DFT results

r2SCAN+rVV10 run on Ag2SnSe3 (Cmc21) finished: bulk modulus B_0 = 49 GPa
r2SCAN+rVV10 run on C20H20CdN2O8 (P-1, #2) finished: bulk modulus B_0 = 21 GPa
r2SCAN+U run on YCrP2O8 (P-3m1, #164) finished: bulk modulus B_0 = 132 GPa
r2SCAN run on AuPd5As2 (Immm, #71) finished: bulk modulus B_0 = 145 GPa
r2SCAN+U run on NbVO4 (P2/c) finished: bulk modulus B_0 = 212 GPa
r2SCAN run on Ga8Ag3Er3 (Immm, #71) finished: bulk modulus B_0 = 92 GPa
r2SCAN run on CaF2-type FeSi2 finished: bulk modulus B_0 = 150 GPa [measured: FeSi2 (Cmce): bulk modulus 243.5 GPa]
r2SCAN run on Cu2SrO2 (I4_1/amd, #141) finished: bulk modulus B_0 = 83 GPa
r2SCAN run on PdRh4Sr2Sb3 (P-4m2, #115) finished: bulk modulus B_0 = 109 GPa
r2SCAN run on CrVO4-type TlPO4 finished: bulk modulus B_0 = 75 GPa
r2SCAN run on Y2Co4GaGe3 (P-4m2) finished: bulk modulus B_0 = 115 GPa
r2SCAN run on In5Pt2La4 (P2/m, #10) finished: bulk modulus B_0 = 60 GPa
r2SCAN run on SnNi2P (Pnma, #62) finished: bulk modulus B_0 = 140 GPa
r2SCAN+rVV10 run on La3InTe2 (Immm) finished: bulk modulus B_0 = 54 GPa
r2SCAN run on MgSrGe (Pnma, #62) finished: bulk modulus B_0 = 44 GPa
r2SCAN+rVV10 run on BiPd2La2 (P4/mbm, #127) finished: bulk modulus B_0 = 81 GPa
r2SCAN run on Y2OS (P4/nmm, #129) finished: bulk modulus B_0 = 86 GPa
r2SCAN run on AuAgPt2Sc4 (R-3m, #166) finished: bulk modulus B_0 = 126 GPa
r2SCAN run on Hf3Ba8Sb4O24 (I4/mmm, #139) finished: bulk modulus B_0 = 141 GPa
r2SCAN run on pyrite-type MgSe2 finished: bulk modulus B_0 = 55 GPa
r2SCAN run on Al6PtRh5 (Cmmm, #65) finished: bulk modulus B_0 = 212 GPa
r2SCAN+U run on SmCu3Fe4O12 (Im-3) finished: bulk modulus B_0 = 210 GPa
r2SCAN run on Al5V2Ge5 (Cmcm, #63) finished: bulk modulus B_0 = 105 GPa
r2SCAN run on SnAuPd6 (P4/mmm, #123) finished: bulk modulus B_0 = 171 GPa